First-principles data

At the PBEsol level, ordered Pt5TlAs0.5P0.5 [Pmmm] (-1.6% [100] uniaxial strain) shows a maximum first-shell Pt–neighbour separation r_max of 2.964 angstrom and a ⟨ε⊥⟩ of 0.683 %.
According to PBEsol, PtNi3Ge4 [Cmmm] (at 2 GPa) has a maximum first-shell Pt–neighbour separation r_max of 3.062 angstrom and a dilatation ΔV/V of -1.246 %.
According to PBE, CoPt3GeSi3 [Pm] (at 8 GPa) has a maximum first-shell Pt–neighbour separation r_max of 2.913 angstrom and a dilatation ΔV/V of -4.028 %.
At the PBEsol level, ordered PtGe0.5Si0.5 [P21/m] (-0.5% (001) biaxial strain) shows a maximum first-shell Pt–neighbour separation r_max of 3.080 angstrom and a strain perpendicular to the (001) plane of 0.538 %.
At the PBEsol level, PtPdNi2Si4 [Pm] (+2.4% (100) biaxial strain) shows a maximum first-shell Pt–neighbour separation r_max of 2.910 angstrom and a strain perpendicular to the (100) plane of -2.009 %.
At the PBEsol level, Pt4TiSi3 [Pm] (-2.4% biaxial strain in the (010) plane) shows a maximum first-shell Pt–neighbour separation r_max of 2.945 angstrom and a strain perpendicular to the (010) plane of 3.829 %.
According to PBE+D3(BJ), VPtS2Se2 [C2/m] (+3% uniaxial strain along [001]) has a maximum first-shell Pt–neighbour separation r_max of 2.560 angstrom and a ⟨ε⊥⟩ of -1.105 %.
According to PBEsol, orthorhombic PtSi [Pnma] (+2% biaxial strain in the (001) plane) has a maximum first-shell Pt–neighbour separation r_max of 2.926 angstrom and a strain perpendicular to the (001) plane of -1.837 %.
At the PBE level, Y3Pt2Ga9 [Immm] (-0.5% (100) biaxial strain) shows a maximum first-shell Pt–neighbour separation r_max of 2.646 angstrom and a strain perpendicular to the (100) plane of 0.363 %.
At the PBE level, Mn2Fe3Pt4Ni3 [Amm2] shows a maximum first-shell Pt–neighbour separation r_max of 2.746 angstrom.
At the PBEsol level, PtNiGe2 [Pmn21] shows a maximum first-shell Pt–neighbour separation r_max of 2.878 angstrom.
At the PBE level, IrPt3Ge2Si2 [Pm] (+2% (001) biaxial strain) shows a maximum first-shell Pt–neighbour separation r_max of 3.156 angstrom and a strain perpendicular to the (001) plane of -1.923 %.
According to PBEsol, PtPdZn2 [Pmmm] (+2% (001) biaxial strain) has a maximum first-shell Pt–neighbour separation r_max of 2.902 angstrom and a strain perpendicular to the (001) plane of -1.561 %.
According to PBE, Pt3Cd4 [C2/m] (-1% (001) biaxial strain) has a maximum first-shell Pt–neighbour separation r_max of 2.863 angstrom and a strain perpendicular to the (001) plane of 1.083 %.
At the PBE+D3(BJ) level, HfPtS4 [P2/m] (-1% [100] uniaxial strain) shows a maximum first-shell Pt–neighbour separation r_max of 2.439 angstrom and a ⟨ε⊥⟩ of 0.124 %.
At the PBEsol level, RuPtO4 [Cmmm] shows a maximum first-shell Pt–neighbour separation r_max of 2.006 angstrom.